Calculated properties

The model's 10 O atoms bonded to two Ga and one Zn in the amorphous InGa3Zn2O8 in a stack of all-amorphous HfO2-on-InGa3Zn2O8 stack was studied in PBEsol on HSE06 geometries (remark: atoms' shifts narrowly missed their lab check; one small model of the interface), where its mean initial-state O 1s binding-energy shift (relative to the mean line inside the amorphous InGa3Zn2O8) equals -0.14 eV, its lowest initial-state O 1s binding-energy shift (relative to the mean line inside the amorphous InGa3Zn2O8) equals -0.68 eV and its highest initial-state O 1s binding-energy shift (relative to the mean line inside the amorphous InGa3Zn2O8) equals 0.57 eV.
A Hf atom (in C4H9Cl2HfO; bonded to O and 2 Cl, and to 2 O of the surface) of the adsorbed product of the step O-HfCl3* + tBuOH → O-HfCl2(OtBu)* + HCl (earlier: HfCl4 binds at O-H and loses Cl as HCl) on low-cristobalite SiO2 (101) facet terminated by single silanols at 4.9/nm² (surface coverage 0.61 nm⁻²) was studied in r2SCAN+rVV10 (remark: the product may have lower forms), where its bond length Hf-O equals 1.93 Å, its shortest bond length Hf-Cl equals 2.35 Å, its longest bond length Hf-Cl equals 2.41 Å, its shortest bond length Hf-O (to the surface) equals 1.93 Å, its longest bond length Hf-O (to the surface) equals 2.37 Å and its height above the adsorbate-free surface's top heavy atom equals 1.3 Å.
Within DFT-HSE06, wurtzite AlN with B on 8.33% of the cation sites and Lu on 8.33% of the cation sites (stress-free, one quasi-random Al40B4Lu4N48 cell) is found to have a longitudinal sound speed along c at open circuit of 9.41 km/s.
the gas-phase ion-pair formation e⁻ + BMe2(NEtMe) → BMe(NEtMe)⁺ + CH3⁻ + e⁻ was studied in ωB97M-V//ωB97X-D3(BJ) (remark: not checked against measurements), where its thermochemical threshold energy at 0 K equals 9.76 eV.
the MeOH adsorbate on a clean In0.5Ga0.5As(110) surface (molecular adsorption, coverage 0.69 nm⁻²) was studied in rev-vdW-DF2//r2SCAN+rVV10 (remark: the same calculation in r2SCAN+rVV10 missed its lab check; the alloy is an ordered stand-in), where its adsorption energy (negative if bound) equals -0.85 eV.
Within rev-vdW-DF2//r2SCAN+rVV10, the reaction C3H9Si* + H2 → C3H10Si + H* at a full inhibitor layer of (dimethylamino)trimethylsilane (bound by SiMe3(NMe2) + H* → SiC3H9* + C2H7N; 2.7 per nm²) on a-WO3 with 4.1 OH/nm² (W native oxide model) (in-plane cell area 1.46 nm²) (remark: r2SCAN+rVV10 missed its lab check on layers' densities and losses; a higher saddle may lie on the way; one patch of a glass that a learned potential made) is found to have an activation barrier (from the adsorbed state) of 2.23 eV and a transition-state energy (relative to the separated reactants) of 2.15 eV.
AuCu3-type MgPd3 (r2SCAN-relaxed structure) was studied in r2SCAN+SOC, where its mean Fermi velocity equals 5.84 ×10⁵ m/s.
SiBr3Cl adsorbed on the Si-terminated Mo3Si(110) surface was studied in optB88-vdW//rev-vdW-DF2 (remark: the same calculation in rev-vdW-DF2 missed its lab check), where its adsorption energy (negative if bound) equals -0.71 eV and its formation energy (against HCl(g), SiH4(g), HBr(g) and H2(g)) equals -3.83 eV.
orthorhombic antipolar Hf0.5Zr0.5O2 (space group No. 61, Pbca) containing germanium on 6.25% of its cation sites (Hf15Zr15Ge2O64 SQS supercell, one configuration, matched to the polar phase's (111) plane at -2% biaxial strain, own lowest-energy orientation) was studied in r2SCAN+rVV10, where its effective coordination number of O equals 3.3 and its mean bond length of O equals 2.111 Å.
Ge solute diffusion along the fcc-Al Σ7 (321)/[-111] symmetric tilt GB was studied in DFT-PBEsol (remark: the same calculation in r2SCAN missed its lab check), where its activation energy including any defect formation (along [-111]) equals 0.85 eV, its activation energy including any defect formation (along [1-45]) equals 0.85 eV, its activation energy in the easiest direction minus the bulk's equals -0.44 eV and its activation energy in the easiest direction minus the bulk's, plus the segregation energy equals -0.71 eV.
An O atom (bonded to 2 In and 2 Zn at 2.11 to 2.19 Å) in amorphous indium zinc oxide with an atomic In:Zn ratio of 1:2 (quenched structure 2, no defects) was studied in HSE06 on r2SCAN geometries (remark: such values missed their lab check; a learned potential made the glass), where its quadrupole coupling C_Q of ¹⁷O equals -3.85 MHz.
the gas-phase dissociative electron attachment e⁻ + MoCp2(OMe) → MoCp(OMe)⁻ + Cp was studied in ωB97M-V//ωB97X-D3(BJ) (remark: not checked against measurements), where its thermochemical threshold energy at 0 K equals 2.82 eV.